DFT results

We ran rev-vdW-DF2//r²SCAN+rVV10 on the reaction [C6H5N]H* + Hf(NEtMe)4 → [C6H5N]Hf(NEtMe)3* + HNEtMe (Hf(NEtMe)4 = tetrakis(ethylmethylamido)hafnium) at a full inhibitor layer of aniline (bound by aniline → C6H6N* + ½ H2; 2.7 per nm²) on clean W(110) (supercell area of 1.48 nm²) (remark: not checked against measurements) and found that its transition-state energy referenced to the reactants at infinite separation is -0.01 eV, its reaction barrier from the adsorbed state is 0.87 eV, its reaction energy with the products still adsorbed, referenced to the separated reactants is -0.13 eV and its overall reaction energy, separated reactants to separated products is -0.23 eV. We ran transition-state theory on optB88-vdW//r²SCAN+rVV10 on HfCl4 adsorbed on a full inhibitor layer of 1,2-ethanedithiol (bound by ethanedithiol → C2H5S2* + ½ H2; 6.1 per nm²), less one molecule per cell, on bare Cu(111) (1.48 nm² cell, gas at 10 Pa) (remark: not checked against measurements; the reference layer relaxed to a lower form; with estimated vibrations) and found that its lg θeq for molecular adsorption at 250 °C, with no reactions considered is -1.2. We ran r²SCAN+rVV10 on the reaction [C9H15N2]* + Ru(tmm)(CO)3 → [C9H15N2]Ru(tmm)(CO)2* + CO (Ru(tmm)(CO)3 = tricarbonyl(trimethylenemethane)ruthenium) at a full inhibitor layer of 1,3-diisopropylimidazol-2-ylidene (bound by IiPr → C9H15N2* + ½ H2; 1.7 per nm²) on bare TiN(100) surface (supercell area of 1.78 nm²) (remark: not checked against measurements; from a constrained structure, not a true saddle; its electronic state is in doubt) and found that its transition-state energy referenced to the reactants at infinite separation is 3.89 eV and its reaction barrier from the adsorbed state is 4.75 eV. We ran transition-state theory on rev-vdW-DF2//r²SCAN+rVV10 on the reaction F* + MoCl5 → Cl* + MoFCl4 on amorphous Al2O3 with 7.2 F per nm² (1.11 nm² cell, gas at 10 Pa) (remark: this method missed its lab check on sticking probabilities; includes a rearrangement of the surface; one patch of a glass that a learned potential made; other bonds change too; the adsorbed molecule has a nearly broken bond; the product can fall back, so it assumes a further step that takes 1 s; the slab has a lower form; with estimated vibrations) and found that its log10 of the net rate per site in s⁻¹ at 150 °C, ignoring competing reactions is -0.9, its log10 of the net rate per site in s⁻¹ at 250 °C, ignoring competing reactions is -1.9, its log10 of the net rate per site in s⁻¹ at 350 °C, ignoring competing reactions is -3.7 and its log10 of the net rate per site in s⁻¹ at 450 °C, ignoring competing reactions is -4.4. We ran transition-state theory on r²SCAN+rVV10 on HfCl4 adsorbed on a full inhibitor layer of (dimethylamino)trimethylsilane (bound by SiMe3(NMe2) → SiC3H9* + C2H6N*; 1.1 per nm²), less one molecule per cell, on O-precovered Ru(0001) (θ = 0.25 ML, hcp hollows, 2×2 structure) (1.76 nm² supercell, gas pressure 10 Pa) (remark: not checked against measurements; with estimated vibrations) and found that its lg θeq for molecular adsorption at 250 °C, with no reactions considered is 0.0. When Co(CO)3(NO) adsorbed on clean Co(0001) (0.84 nm² supercell, gas pressure 10 Pa) is calculated with transition-state theory on optB88-vdW//r²SCAN+rVV10 (remark: not checked against measurements), the lg θeq for molecular adsorption at 250 °C, with no reactions considered is 0.0. When (cyclopentadienyl)tris(dimethylamido)zirconium adsorbed on a full inhibitor layer of (dimethylamino)trimethylsilane (bound by SiMe3(NMe2) + H* → SiC3H9* + C2H7N; 2.5 per nm²), less one molecule per cell, on amorphous HfO2 with 6.7 OH/nm² (supercell area of 1.19 nm²) is calculated with transition-state theory on ωB97M-V//r²SCAN+rVV10 (remark: not checked against measurements; one patch of a glass that a learned potential made; with estimated vibrations), the Arrhenius activation energy for molecular desorption (250 °C) is 1.18 eV, the log10 of the rate constant for non-dissociative desorption in s⁻¹ at 150 °C is 4.9, the log10 of the rate constant for non-dissociative desorption in s⁻¹ at 250 °C is 7.6 and the log10 of the rate constant for non-dissociative desorption in s⁻¹ at 350 °C is 9.5. We ran transition-state theory on ωB97M-V//r²SCAN+rVV10 on the reaction Ru(tmm)(CO)3 → Ru(tmm)(CO)2* + CO (Ru(tmm)(CO)3 = tricarbonyl(trimethylenemethane)ruthenium) on α-cristobalite SiO2(101) with 4.9 Q³ silanols per nm² (1.63 nm² supercell, gas pressure 10 Pa) (remark: r2SCAN+rVV10 missed its lab check on sticking probabilities; a lower path may exist) and found that its Arrhenius activation energy of the surface reaction starting from the adsorbed state at 250 °C is 1.59 eV, its base-10 logarithm of the unimolecular rate constant from the adsorbed state in s⁻¹ at 250 °C is -2.5, its log10(k_−1/s⁻¹) for the reverse step at 250 °C is 9.0 and its log10 of the fraction of impinging molecules that react at 250 °C is -14.6.